{"compound": "hydrogenated amorphous carbon (a-C:H) with 36% H (modelled as C96H54)", "system": "one CH4 molecule, at one cell's lowest site, centred 2.25 Å from the nearest atom of the undisturbed glass, closest contact H to H 1.80 Å, at rest", "method": "r2SCAN+rVV10", "remark": "the glass is a bond-switching model", "Bader charge of the molecule [e]": 0.00, "longest bond length in the molecule [Å]": 1.093, "largest displacement of an atom of the glass [Å]": 0.14, "strain energy of the glass [eV]": 0.05}
{"compound": "AlCl3 on β-Si3N4(0001) with surface coverages of 6.0 NH2/nm² and 6.0 NH/nm²", "system": "adsorbed as the whole molecule, 0.67 per square nanometre", "method": "ωB97M-V//r2SCAN+rVV10", "remark": "not checked against measurements", "adsorption energy (against half a free Al2Cl6 molecule) [eV]": -1.69}